Computed values

When InAl2N3 (space group P3m1) (at 1.5 GPa) is calculated with DFT (r2SCAN), the lowest optical-branch frequency at the BZ center (negative for an imaginary mode) is 111.2 1/cm, the isotropic average of the lattice thermal conductivity tensor at 300 K is 88.72 W/(m·K), the lattice thermal conductivity perpendicular to the c axis at 300 K is 109.2 W/(m·K), the c-axis phonon thermal conductivity κph at T = 300 K is 47.81 W/(m·K) and the isotopically pure lattice thermal conductivity κ_pure at 300 K, averaged over x, y and z is 89.29 W/(m·K).
When BaMgOPo (space group P63mc) is calculated with DFT (r2SCAN), the lowest optical-branch frequency at the BZ center (negative for an imaginary mode) is 38.44 1/cm, the mean clamped-ion dielectric constant is 4.972 and the polarization-averaged long-wavelength refractive index is 2.230.
We ran DFT (r2SCAN) on Ce2N2Se (space group P-3m1) (-1% biaxial strain in the (0001) plane) and found that its lowest optical-branch frequency at the BZ center (negative for an imaginary mode) is 118.0 1/cm.
We ran DFT (PBEsol) on Mg6LaSc (space group P4/mmm) and found that its lowest optical-branch frequency at the BZ center (negative for an imaginary mode) is 60.42 1/cm, its ρab (phonon-limited, 300 K) is 21.13 μΩ cm, its c-axis ρe-ph at 300 K is 26.00 μΩ cm, its electron-phonon coupling constant λ is 0.298 and its electron mean free path at 300 K is 7.494 nm.
When CdHg4Zn3Se8 (space group R3m) is calculated with DFT (r2SCAN), the lowest optical-branch frequency at the BZ center (negative for an imaginary mode) is 14.46 1/cm, the isotropic average of the lattice thermal conductivity tensor at 300 K is 0.697 W/(m·K), the lattice thermal conductivity perpendicular to the c axis at 300 K is 0.847 W/(m·K), the c-axis phonon thermal conductivity κph at T = 300 K is 0.399 W/(m·K) and the isotopically pure lattice thermal conductivity κ_pure at 300 K, averaged over x, y and z is 0.704 W/(m·K).
When CF-type monocalcium aluminate is calculated with DFT (r2SCAN), the lowest optical-branch frequency at the BZ center (negative for an imaginary mode) is 146.7 1/cm, the mean clamped-ion dielectric constant is 3.336 and the polarization-averaged long-wavelength refractive index is 1.827. Measurements on CaAl2O4 (P21/c) find a refractive index of 1.643 (at 589 nm).
We ran rVV10 on CuC2N2Te2 (space group P-1) and found that its lowest optical-branch frequency at the BZ center (negative for an imaginary mode) is -33.94 1/cm.
We ran rVV10 on Si2Se3 (space group R-3m) (on the lattice of Ge2Se3) and found that its lowest optical-branch frequency at the BZ center (negative for an imaginary mode) is -75.39 1/cm.
When Cd6ZnSe7 (space group R3m) is calculated with PET-OMat-S (machine-learned potential), the lowest optical-branch frequency at the BZ center (negative for an imaginary mode) is 19.55 1/cm.
When Pb3Sn2CdTe6 (space group C2/m) is calculated with MACE-MPA-0 (machine-learned potential), the lowest optical-branch frequency at the BZ center (negative for an imaginary mode) is 21.91 1/cm.
We ran DFT (PBEsol) on SiGe (space group P6_3mc) (+1% biaxial strain in the (10-10) plane, other dimensions held) and found that its lowest optical-branch frequency at the BZ center (negative for an imaginary mode) is 62.02 1/cm.
When TiAg3 (space group P6_3/mmc) is calculated with DFT (r2SCAN) (remark: doubtful), the lowest optical-branch frequency at the BZ center (negative for an imaginary mode) is -161.2 1/cm.
When Cr3Si-type Nb3Rh (+1% uniaxial strain along [110]) is calculated with DFT (PBEsol), the lowest optical-branch frequency at the BZ center (negative for an imaginary mode) is 105.2 1/cm.
When Cu3Ir (space group I4/mmm) is calculated with HSEsol, the lowest optical-branch frequency at the BZ center (negative for an imaginary mode) is 145.9 1/cm.
When Pb3Sn3Se2Te4 (space group C2/m) (+1.5% biaxial strain in the (010) plane) is calculated with SevenNet-0 (machine-learned potential), the lowest optical-branch frequency at the BZ center (negative for an imaginary mode) is -35.64 1/cm.
When MgCdZn3Se5 (space group Imm2) is calculated with MACE-MPA-0 (machine-learned potential), the lowest optical-branch frequency at the BZ center (negative for an imaginary mode) is 39.33 1/cm.
We ran hybrid DFT (HSE06) on SiGe7 (space group P-4m2) (-1% uniaxial strain along [110]) and found that its lowest optical-branch frequency at the BZ center (negative for an imaginary mode) is 74.90 1/cm.
We ran DFT (PBEsol) on La2CuSi (space group Pmmm) and found that its lowest optical-branch frequency at the BZ center (negative for an imaginary mode) is 62.43 1/cm.
We ran PET-OMat-S (machine-learned potential) on NbZr2C (space group Cmcm) and found that its lowest optical-branch frequency at the BZ center (negative for an imaginary mode) is 25.76 1/cm.
We ran hybrid DFT (HSE06) on CaMgSeS (space group Amm2) (-2.4% uniaxial strain along [010]) and found that its lowest optical-branch frequency at the BZ center (negative for an imaginary mode) is -123.5 1/cm.
When CsRb3K2As2 (space group P3m1) (+2% uniaxial strain along [0001]) is calculated with DFT (r2SCAN), the lowest optical-branch frequency at the BZ center (negative for an imaginary mode) is 37.70 1/cm.
When Lu3HfPd4 (space group Cm) (+1.6% uniaxial strain along [001], other dimensions held) is calculated with DFT (PBEsol), the lowest optical-branch frequency at the BZ center (negative for an imaginary mode) is 26.15 1/cm.
We ran PET-OMat-S (machine-learned potential) on Pd4ZnGaP (space group P4/mmm) and found that its lowest optical-branch frequency at the BZ center (negative for an imaginary mode) is 67.23 1/cm.
We ran DFT (r2SCAN) on MoFe3Si2 (space group P4/mmm) and found that its lowest optical-branch frequency at the BZ center (negative for an imaginary mode) is 148.1 1/cm.
When ScAu2Ga (space group Fm-3m) is calculated with PET-OMAD-S (machine-learned potential), the lowest optical-branch frequency at the BZ center (negative for an imaginary mode) is 71.06 1/cm.
When Zr3Sn (space group P63/mmc) is calculated with SevenNet-l3i5 (machine-learned potential), the lowest optical-branch frequency at the BZ center (negative for an imaginary mode) is 54.91 1/cm.
We ran DFT (r2SCAN) on SnZn3Se2Te2 (space group Amm2) and found that its lowest optical-branch frequency at the BZ center (negative for an imaginary mode) is 32.97 1/cm, its mean clamped-ion dielectric constant is 9.604 and its polarization-averaged long-wavelength refractive index is 3.099.
We ran DFT (r2SCAN) on In4As3Bi (space group P-43m) and found that its lowest optical-branch frequency at the BZ center (negative for an imaginary mode) is 40.45 1/cm.
We ran hybrid DFT (HSE06) on Cu2ZnSiSSe3 (space group Cm) (-0.8% biaxial strain in the (001) plane) and found that its lowest optical-branch frequency at the BZ center (negative for an imaginary mode) is 68.43 1/cm.
We ran DFT (PBEsol) on K2ScTlI6 (space group R3) and found that its lowest optical-branch frequency at the BZ center (negative for an imaginary mode) is 27.83 1/cm, its mean clamped-ion dielectric constant is 4.375 and its polarization-averaged long-wavelength refractive index is 2.092.
When LiHfPtIn (space group F-43m) is calculated with PET-OMAD-S (machine-learned potential), the lowest optical-branch frequency at the BZ center (negative for an imaginary mode) is 132.5 1/cm, the isotropic average of the lattice thermal conductivity tensor at 300 K is 7.216 W/(m·K) and the isotopically pure lattice thermal conductivity κ_pure at 300 K, averaged over x, y and z is 7.285 W/(m·K).
When VPt3 (space group Pm-3m) (+2% uniaxial strain along [111]) is calculated with PET-OMat-S (machine-learned potential), the lowest optical-branch frequency at the BZ center (negative for an imaginary mode) is 95.68 1/cm.